Computed values

r2SCAN+rVV10 with HSE06 band edges predicts that a CaAg(111) contact to InGaZnO4(11-20) (remark: this method failed a lab check: a barrier's change between two metals on one substrate) has a Schottky barrier height for electrons of -0.0506 eV and a Schottky barrier height for holes of 3.04 eV.